DFT results

phosphorus-doped 2H-WSe2 (P63/mmc) at a doping level of 6.7×10²⁰ atoms/cm³ (2.08% Se-site substitution), bulk layered crystal, periodic array of neutral dopants, at the undoped r2SCAN+rVV10 lattice, no spin-orbit coupling by LAK on r2SCAN+rVV10 geometries (remark: the same calculation in HSE06 missed its lab check) => computed ΔE_g (undoped host, same hole density, jellium background) 0.001 eV
γ-InSe (R3m) with Br on 3.12% of the Se sites (5.3×10²⁰ cm⁻³), bulk layered crystal, periodic array of neutral dopants, site beside 3 In (in its layer's upper half, along z), at the undoped r2SCAN+rVV10 lattice, site symmetry 3m, no spin-orbit coupling by r2SCAN on r2SCAN+rVV10 geometries (remark: the same calculation in HSE06 missed its lab check; another form is close in energy, and other methods may prefer it) => computed Δ(E_C − E_V) of the pristine host with the same density n of jellium-compensated electrons -0.005 eV
Mg-doped AlAs (F-43m, 3.4×10²⁰ cm⁻³, 1.56% of Al sites substituted), periodic array of neutral dopants, at the undoped r2SCAN lattice, no spin-orbit coupling by LAK on r2SCAN geometries (remark: the same calculation in HSE06 missed its lab check) => computed ΔE_g (undoped host, same hole density, jellium background) 0.011 eV, Drude effective mass of the pure host with as many valence-band holes on a homogeneous negative background 0.554 mₑ, unscreened free-carrier plasma energy of the dopant-free host under p-type jellium doping to the same carrier concentration 0.922 eV
GaAlAs2 (P-4m2) with Te on 6.25% of the As sites (1.4×10²¹ cm⁻³), ordered alloy, periodic array of neutral dopants, at the undoped r2SCAN lattice, no spin-orbit coupling by TASK on r2SCAN geometries (remark: the same calculation in HSE06 missed its lab check) => computed Δ(E_C − E_V) of the pristine host with the same density n of jellium-compensated electrons -0.034 eV
wurtzite CdSe (P63mc) with In on 2.78% of the Cd sites (4.9×10²⁰ cm⁻³), periodic array of neutral dopants, at the undoped r2SCAN+rVV10 lattice, no spin-orbit coupling by LAK on r2SCAN geometries (remark: the same calculation in HSE06 missed its lab check) => computed Δ(E_C − E_V) of the pristine host with the same density n of jellium-compensated electrons -0.003 eV, shift of the absorption edge to higher energy in the dopant-free host with the same number of extra electrons in jellium 1.157 eV, electron effective mass from the plasma frequency (undoped host in jellium, same n) 0.337 mₑ, unscreened plasma energy ħω_p of the undoped host at the same electron density in jellium 1.41 eV
Te-doped InSb (F-43m, 2.3×10²⁰ cm⁻³, 1.56% of Sb sites substituted), periodic array of neutral dopants, at the undoped r2SCAN+rVV10 lattice, no spin-orbit coupling by r2SCAN meta-GGA (remark: the same calculation in HSE06 missed its lab check) => computed Δ(E_C − E_V) of the pristine host with the same density n of jellium-compensated electrons -0.001 eV
Te-doped AlSb (F-43m, 5.4×10²⁰ cm⁻³, 3.12% of Sb sites substituted), periodic array of neutral dopants, at the undoped r2SCAN+rVV10 lattice, no spin-orbit coupling by TASK on r2SCAN geometries (remark: the same calculation in HSE06 missed its lab check) => computed Δ(E_C − E_V) of the pristine host with the same density n of jellium-compensated electrons -0.038 eV
Te-doped InSb (F-43m, 4.5×10²⁰ cm⁻³, 3.12% of Sb sites substituted), periodic array of neutral dopants, at the undoped r2SCAN+rVV10 lattice, no spin-orbit coupling by r2SCAN meta-GGA (remark: the same calculation in HSE06 missed its lab check) => computed Δ(E_C − E_V) of the pristine host with the same density n of jellium-compensated electrons -0.002 eV
GaSb (F-43m) at 6.25% Mg occupancy of the Ga site (1.1×10²¹ Mg atoms per cm³), periodic array of neutral dopants, at the undoped r2SCAN+rVV10 lattice, no spin-orbit coupling by LAK on r2SCAN geometries (remark: the same calculation in HSE06 missed its lab check) => computed ΔE_g (undoped host, same hole density, jellium background) -0.010 eV, shift of the absorption edge to higher energy in the dopant-free host with the same number of holes in jellium 0.694 eV, Drude effective mass of the pure host with as many valence-band holes on a homogeneous negative background 0.356 mₑ, unscreened free-carrier plasma energy of the dopant-free host under p-type jellium doping to the same carrier concentration 2.06 eV
Mg-doped InSb (F-43m, 9.0×10²⁰ cm⁻³, 6.25% of In sites substituted), periodic array of neutral dopants, at the undoped r2SCAN+rVV10 lattice, no spin-orbit coupling by r2SCAN meta-GGA (remark: the same calculation in HSE06 missed its lab check) => computed ΔE_g (undoped host, same hole density, jellium background) 0.008 eV, shift of the absorption edge to higher energy in the dopant-free host with the same number of holes in jellium 0.621 eV, Drude effective mass of the pure host with as many valence-band holes on a homogeneous negative background 0.404 mₑ, unscreened free-carrier plasma energy of the dopant-free host under p-type jellium doping to the same carrier concentration 1.75 eV
heavily silicon-doped GaAlAs2 (P-4m2) with 12.5% aluminum-site substitution (1.4×10²¹ cm⁻³), ordered alloy, periodic array of neutral dopants, at the undoped r2SCAN lattice, no spin-orbit coupling by HSE06 on r2SCAN geometries (remark: this method missed its lab check) => computed Δ(E_C − E_V) of the pristine host with the same density n of jellium-compensated electrons -0.018 eV
Te-substituted Si3Ge (P-4m2, 3.12% of Ge atoms replaced, dopant density 3.8×10²⁰ cm⁻³), ordered alloy, periodic array of neutral dopants, at the undoped r2SCAN lattice, no spin-orbit coupling by LAK on r2SCAN geometries (remark: the same calculation in HSE06 missed its lab check) => computed Δ(E_C − E_V) of the pristine host with the same density n of jellium-compensated electrons 0.003 eV
MgZnO2 (Pmc21) with Hf replacing 6.25% of the Mg atoms, i.e. 1.3×10²¹ Hf atoms per cm³, ordered alloy, periodic array of neutral dopants, at the undoped r2SCAN lattice, no spin-orbit coupling by TASK on r2SCAN geometries (remark: the same calculation in HSE06 missed its lab check) => computed Δ(E_C − E_V) of the pristine host with the same density n of jellium-compensated electrons -0.182 eV, shift of the absorption edge to higher energy in the dopant-free host with the same number of extra electrons in jellium 1.354 eV, electron effective mass from the plasma frequency (undoped host in jellium, same n) 0.593 mₑ, unscreened plasma energy ħω_p of the undoped host at the same electron density in jellium 2.48 eV